3R-NbS2; rev-vdW-DF2; formation energy per atom: -1.13 eV atom⁻¹ [observed: NbS2 (phase not stated): formation enthalpy = -356 kJ/mol, or -1.23 eV/atom (298.15 K)]
GdSb2 in Cmce; r2SCAN+rVV10; formation energy per atom: -0.89 eV atom⁻¹
Gd2AgSi3 in Imm2, #44; r2SCAN+rVV10; formation energy per atom: -0.66 eV atom⁻¹
HfZrO4 in P21; r²SCAN; formation energy per atom: -3.75 eV atom⁻¹